{"formula": "AlGaIn4N6", "sg": "Cm", "case": "uniaxial [100] strain of -3.6%", "xc": "PET-MAD-S 1.6 (machine-learned potential)", "cell volume per atom [Å³/atom]": 13.6}